binary-encounter-Bethe (BEB) theory on Hartree-Fock orbitals with an ωB97M-V threshold gives gaseous ZnH(OtBu) (name: (tert-butoxo)hydridozinc) (remark: not checked against measurements) a σ_ion (total, electron impact, 10 eV) of 0.0714 Å², a σ_ion (total, electron impact, 12 eV) of 0.365 Å², a σ_ion (total, electron impact, 15 eV) of 1.52 Å², a σ_ion (total, electron impact, 20 eV) of 4.66 Å², a σ_ion (total, electron impact, 30 eV) of 9.47 Å² and a σ_ion (total, electron impact, 50 eV) of 13.8 Å².
binary-encounter-Bethe (BEB) theory on Hartree-Fock orbitals with an ωB97M-V threshold gives gaseous Zr(SiH3)(OMe)3 (name: trimethoxo(silyl)zirconium) (remark: not checked against measurements; Hartree-Fock's electronic state may differ from DFT's) a σ_ion (total, electron impact, 10 eV) of 0.427 Å², a σ_ion (total, electron impact, 12 eV) of 0.969 Å², a σ_ion (total, electron impact, 15 eV) of 3.21 Å², a σ_ion (total, electron impact, 20 eV) of 7.44 Å², a σ_ion (total, electron impact, 30 eV) of 14.1 Å² and a σ_ion (total, electron impact, 50 eV) of 19.7 Å².
binary-encounter-Bethe (BEB) theory on Hartree-Fock orbitals with an ωB97M-V threshold gives gaseous Co(O)H2 (name: dihydridooxocobalt) (remark: not checked against measurements; Hartree-Fock's electronic state may differ from DFT's; a species has a lower, rearranged form) a σ_ion (total, electron impact, 10 eV) of 0.0129 Å², a σ_ion (total, electron impact, 12 eV) of 0.155 Å², a σ_ion (total, electron impact, 15 eV) of 0.546 Å², a σ_ion (total, electron impact, 20 eV) of 1.46 Å², a σ_ion (total, electron impact, 30 eV) of 2.94 Å² and a σ_ion (total, electron impact, 50 eV) of 4.33 Å².
binary-encounter-Bethe (BEB) theory on Hartree-Fock orbitals with an ωB97M-V threshold gives gaseous InH2(NH2) (name: amidodihydridoindium) (remark: not checked against measurements) a σ_ion (total, electron impact, 10 eV) of 0.105 Å², a σ_ion (total, electron impact, 12 eV) of 0.507 Å², a σ_ion (total, electron impact, 15 eV) of 1.52 Å², a σ_ion (total, electron impact, 20 eV) of 3.17 Å², a σ_ion (total, electron impact, 30 eV) of 5.29 Å² and a σ_ion (total, electron impact, 50 eV) of 7.18 Å².
binary-encounter-Bethe (BEB) theory on Hartree-Fock orbitals with an ωB97M-V threshold predicts that gaseous InCl(NEtMe) (name: chloro(ethylmethylamido)indium) (remark: not checked against measurements) has a σ_ion (total, electron impact, 10 eV) of 0.412 Å², a σ_ion (total, electron impact, 12 eV) of 1.19 Å², a σ_ion (total, electron impact, 15 eV) of 3.10 Å², a σ_ion (total, electron impact, 20 eV) of 6.81 Å², a σ_ion (total, electron impact, 30 eV) of 12.0 Å² and a σ_ion (total, electron impact, 50 eV) of 16.5 Å².
binary-encounter-Bethe (BEB) theory on Hartree-Fock orbitals with an ωB97M-V threshold gives gaseous CHBrI2 (name: bromodiiodomethane) (remark: not checked against measurements) a σ_ion (total, electron impact, 10 eV) of 0.145 Å², a σ_ion (total, electron impact, 12 eV) of 1.47 Å², a σ_ion (total, electron impact, 15 eV) of 4.29 Å², a σ_ion (total, electron impact, 20 eV) of 8.41 Å², a σ_ion (total, electron impact, 30 eV) of 13.1 Å² and a σ_ion (total, electron impact, 50 eV) of 16.0 Å².
binary-encounter-Bethe (BEB) theory on Hartree-Fock orbitals with an ωB97M-V threshold predicts that gaseous ZrCl3(NHMe) (name: trichloro(methylamido)zirconium) (remark: not checked against measurements; Hartree-Fock's electronic state may differ from DFT's) has a σ_ion (total, electron impact, 10 eV) of 0.0305 Å², a σ_ion (total, electron impact, 12 eV) of 0.289 Å², a σ_ion (total, electron impact, 15 eV) of 1.89 Å², a σ_ion (total, electron impact, 20 eV) of 6.11 Å², a σ_ion (total, electron impact, 30 eV) of 11.8 Å² and a σ_ion (total, electron impact, 50 eV) of 16.5 Å².
binary-encounter-Bethe (BEB) theory on Hartree-Fock orbitals with an ωB97M-V threshold gives gaseous ZnCl(dmae) (name: chloro(2-dimethylaminoethoxo)zinc) (remark: not checked against measurements) a σ_ion (total, electron impact, 10 eV) of 0.0865 Å², a σ_ion (total, electron impact, 12 eV) of 0.474 Å², a σ_ion (total, electron impact, 15 eV) of 2.02 Å², a σ_ion (total, electron impact, 20 eV) of 5.66 Å², a σ_ion (total, electron impact, 30 eV) of 11.6 Å² and a σ_ion (total, electron impact, 50 eV) of 17.1 Å².
binary-encounter-Bethe (BEB) theory on Hartree-Fock orbitals with an ωB97M-V threshold predicts that gaseous GeCl3(OPh) (name: trichloro(phenoxy)germane) (remark: not checked against measurements) has a σ_ion (total, electron impact, 10 eV) of 0.246 Å², a σ_ion (total, electron impact, 12 eV) of 0.920 Å², a σ_ion (total, electron impact, 15 eV) of 2.79 Å², a σ_ion (total, electron impact, 20 eV) of 7.91 Å², a σ_ion (total, electron impact, 30 eV) of 15.7 Å² and a σ_ion (total, electron impact, 50 eV) of 22.6 Å².
binary-encounter-Bethe (BEB) theory on Hartree-Fock orbitals with an ωB97M-V threshold gives gaseous SiHClBr (name: bromochlorosilyl radical) (remark: not checked against measurements) a σ_ion (total, electron impact, 10 eV) of 0.171 Å², a σ_ion (total, electron impact, 12 eV) of 0.460 Å², a σ_ion (total, electron impact, 15 eV) of 1.79 Å², a σ_ion (total, electron impact, 20 eV) of 4.48 Å², a σ_ion (total, electron impact, 30 eV) of 7.84 Å² and a σ_ion (total, electron impact, 50 eV) of 10.2 Å².
binary-encounter-Bethe (BEB) theory on Hartree-Fock orbitals with an ωB97M-V threshold gives gaseous Ti(SMe)4 (name: tetrakis(methanethiolato)titanium) (remark: not checked against measurements; Hartree-Fock's electronic state may differ from DFT's) a σ_ion (total, electron impact, 10 eV) of 0.360 Å², a σ_ion (total, electron impact, 12 eV) of 2.13 Å², a σ_ion (total, electron impact, 15 eV) of 5.77 Å², a σ_ion (total, electron impact, 20 eV) of 12.4 Å², a σ_ion (total, electron impact, 30 eV) of 21.4 Å² and a σ_ion (total, electron impact, 50 eV) of 28.2 Å².
binary-encounter-Bethe (BEB) theory on Hartree-Fock orbitals with an ωB97M-V threshold predicts that gaseous GeCl3 (name: trichlorogermyl radical) (remark: not checked against measurements) has a σ_ion (total, electron impact, 10 eV) of 0.0321 Å², a σ_ion (total, electron impact, 12 eV) of 0.219 Å², a σ_ion (total, electron impact, 15 eV) of 1.27 Å², a σ_ion (total, electron impact, 20 eV) of 4.30 Å², a σ_ion (total, electron impact, 30 eV) of 8.29 Å² and a σ_ion (total, electron impact, 50 eV) of 11.4 Å².